Computed values

self-trapped holes (a peroxide at charge +2) in amorphous Ga-Zn oxide (Ga:Zn = 2:1), Fermi level at the conduction band minimum, against the perfect film by HISS (remark: a learned potential made the glass; not checked against measurements, and a related check on crystals missed) → site standard deviation of E_f(q = +2) at E_F = VBM 0.36 eV